ωB97M-V//ωB97X-D3(BJ) run on the gas-phase dissociation SiCl3(dmp) → SiCl3 + dmp, dmp: 3-dimethylaminopropyl (remark: not checked against measurements) finished: bond dissociation energy at 0 K = 4.04 eV
PBE0-D3(BJ)//ωB97X-D3(BJ) run on the gas-phase dissociation C2F3I → CFICF + F, parent molecule: trifluoroiodoethylene (remark: not checked against measurements) finished: bond dissociation energy at 0 K = 5.28 eV
r²SCAN-D4//ωB97X-D3(BJ) run on splitting of CoF(g) into atomic cobalt and atomic fluorine (remark: not checked against measurements; a ground state's spin is unsure) finished: bond dissociation energy at 0 K = 4.69 eV
B2GP-PLYP-D3(BJ)//ωB97X-D3(BJ) run on reaction GaClBr₂(g) → GaBr₂(g) + Cl(g) (remark: not checked against measurements) finished: bond dissociation energy at 0 K = 4.02 eV
r²SCAN-D4//ωB97X-D3(BJ) run on gas-phase dissociation Te(OH)(OEt) → Te(OH) + OEt (remark: not checked against measurements; a structure keeps a stray imaginary mode) finished: bond dissociation energy at 0 K = 2.17 eV
B2GP-PLYP-D3(BJ)//ωB97X-D3(BJ) run on the gas-phase dissociation C3F3 → CF2 + C2F, parent molecule: trifluoropropargyl radical (remark: not checked against measurements) finished: bond dissociation energy at 0 K = 4.11 eV
PBE0-D3(BJ)//ωB97X-D3(BJ) run on RuF₃(OH) → RuF₃ + OH (gas phase) (remark: not checked against measurements; a ground state's spin is unsure) finished: bond dissociation energy at 0 K = 2.73 eV
PBE0-D3(BJ)//ωB97X-D3(BJ) run on reaction Ge(O)H₂(g) → GeH₂(g) + O(g) (remark: not checked against measurements) finished: bond dissociation energy at 0 K = 4.44 eV
ωB97M-V//ωB97X-D3(BJ) run on reaction NbO(OH)(g) → Nb(OH)(g) + O(g) (remark: not checked against measurements) finished: bond dissociation energy at 0 K = 7.38 eV
B2GP-PLYP-D3(BJ)//ωB97X-D3(BJ) run on splitting of HCl(g) into atomic chlorine and atomic hydrogen (remark: not checked against measurements) finished: bond dissociation energy at 0 K = 4.26 eV
CCSD(T)//ωB97X-D3(BJ) run on gas-phase dissociation Ru(CO)(CNMe) → Ru(CO) + CNMe, CNMe: methyl isocyanide (remark: not checked against measurements; some of this molecule's thresholds have a large triples correction; a ground state's spin is unsure) finished: bond dissociation energy at 0 K = 1.98 eV
PBE0-D3(BJ)//ωB97X-D3(BJ) run on gas-phase dissociation CH2NHMe → MeN=CH2 + H, parent molecule: methylaminomethyl radical (remark: not checked against measurements) finished: bond dissociation energy at 0 K = 1.61 eV
B2GP-PLYP-D3(BJ)//ωB97X-D3(BJ) run on gas-phase dissociation C4F10 → n-C4F9 + F, parent molecule: decafluorobutane (remark: not checked against measurements) finished: bond dissociation energy at 0 K = 5.17 eV
PBE0-D3(BJ)//ωB97X-D3(BJ) run on gas-phase dissociation GaMe(OH) → Ga(OH) + CH3 (remark: not checked against measurements) finished: bond dissociation energy at 0 K = 0.95 eV
PBE0-D3(BJ)//ωB97X-D3(BJ) run on reaction CF₂ClBr(g) → CFClBr(g) + F(g) (remark: not checked against measurements) finished: bond dissociation energy at 0 K = 4.71 eV
B2GP-PLYP-D3(BJ)//ωB97X-D3(BJ) run on the gas-phase dissociation MoCl(CO)4 → Mo(CO)4 + Cl (remark: not checked against measurements) finished: bond dissociation energy at 0 K = 2.97 eV
r²SCAN-D4//ωB97X-D3(BJ) run on reaction WHCl₂(g) → WHCl(g) + Cl(g) (remark: not checked against measurements) finished: bond dissociation energy at 0 K = 4.55 eV
B2GP-PLYP-D3(BJ)//ωB97X-D3(BJ) run on La(OH)₃ → La(OH)₂ + OH (gas phase) (remark: not checked against measurements) finished: bond dissociation energy at 0 K = 5.15 eV
ωB97M-V//ωB97X-D3(BJ) run on splitting of LaH(g) into atomic lanthanum and atomic hydrogen (remark: not checked against measurements; includes a large, rough spin-orbit shift; spin-contaminated; an atom's spin-orbit lowering may be too small) finished: bond dissociation energy at 0 K = 2.69 eV
CCSD(T)//ωB97X-D3(BJ) run on gas-phase dissociation Si(allyl)H3 → Si(allyl)H2 + H (remark: not checked against measurements) finished: bond dissociation energy at 0 K = 4.02 eV
r²SCAN-D4//ωB97X-D3(BJ) run on the gas-phase dissociation W(NH3) → W + NH3 (remark: not checked against measurements; a ground state's spin is unsure) finished: bond dissociation energy at 0 K = 0.62 eV
B2GP-PLYP-D3(BJ)//ωB97X-D3(BJ) run on the gas-phase dissociation WOI → WI + O (remark: not checked against measurements) finished: bond dissociation energy at 0 K = 7.70 eV
B2GP-PLYP-D3(BJ)//ωB97X-D3(BJ) run on Ge(SiH₃)₃ → Ge(SiH₃)₂ + SiH₃ (gas phase) (remark: not checked against measurements) finished: bond dissociation energy at 0 K = 2.41 eV
r²SCAN-D4//ωB97X-D3(BJ) run on GeH₂(OH) → GeH₂ + OH (gas phase) (remark: not checked against measurements) finished: bond dissociation energy at 0 K = 3.29 eV
r²SCAN-D4//ωB97X-D3(BJ) run on the gas-phase dissociation Hf(NMe2)3(OEt) → Hf(NMe2)3 + OEt (remark: not checked against measurements; a structure keeps a stray imaginary mode) finished: bond dissociation energy at 0 K = 5.02 eV
r²SCAN-D4//ωB97X-D3(BJ) run on gas-phase dissociation WF5(OiPr) → WF4(OiPr) + F (remark: not checked against measurements) finished: bond dissociation energy at 0 K = 5.32 eV
PBE0-D3(BJ)//ωB97X-D3(BJ) run on gas-phase dissociation SiCl2(NMe3) → SiCl(NMe3) + Cl (remark: not checked against measurements) finished: bond dissociation energy at 0 K = 4.37 eV
PBE0-D3(BJ)//ωB97X-D3(BJ) run on the gas-phase dissociation RuF(CO)2 → RuF(CO) + CO (remark: not checked against measurements) finished: bond dissociation energy at 0 K = 2.38 eV
B2GP-PLYP-D3(BJ)//ωB97X-D3(BJ) run on W(CO)₄(PH₃) → W(CO)₄ + PH₃ (gas phase) (remark: not checked against measurements) finished: bond dissociation energy at 0 K = 1.79 eV
B2GP-PLYP-D3(BJ)//ωB97X-D3(BJ) run on the gas-phase dissociation AlBr2 → AlBr + Br (remark: not checked against measurements) finished: bond dissociation energy at 0 K = 2.36 eV
PBE0-D3(BJ)//ωB97X-D3(BJ) run on the gas-phase dissociation HfCl3(NH3) → HfCl3 + NH3 (remark: not checked against measurements) finished: bond dissociation energy at 0 K = 1.01 eV
r²SCAN-D4//ωB97X-D3(BJ) run on gas-phase dissociation BMe2(StBu) → BMe(StBu) + CH3 (remark: not checked against measurements) finished: bond dissociation energy at 0 K = 3.80 eV